When Br$_{6}$ClGa$_{2}$Li in P2$_{1}$ is calculated with r²SCAN+rVV10, the bulk modulus is 10 GPa.
When the Y-Ni-Pt compound YNiPt$_{2}$ in R$\bar{3}$m is calculated with r2SCAN, the magnetic moment is 0.1 μB/atom.